Computed values

[r²SCAN+rVV10] pseudomorphic Au monolayer on W(110) (remark: the added element's arrangement is assumed): ε_d − E_F of surface-layer Au = -4.29 eV
[r²SCAN+rVV10] Au(100): ε_d − E_F of surface-layer Au = -3.55 eV